Computed values

Q: What does r2SCAN give for N vacancy close to the GaN(1-100)/Si3N4 interface (4.4 Å into the GaN from interface 2, at a site bonded to 4 Ga, Fermi level at the VBM of GaN, against N2 molecules) (remark: one site in one model; not checked against measurements)?
A: The formation energy (q = +1) is 1.87 eV, the formation energy (q = 0) is 4.21 eV and the formation energy (q = -1) is 6.73 eV.

Task: estimate the RPBE ΔSCF on r²SCAN+rVV10 geometries result for a C atom (bonded to 3 H and Cl) of intact adsorbed CH3Cl on clean Cu(111) (θ = 1.14 nm⁻²).
Answer: C 1s binding energy (referenced to the Fermi level, calibrated to one measured line) 285.72 eV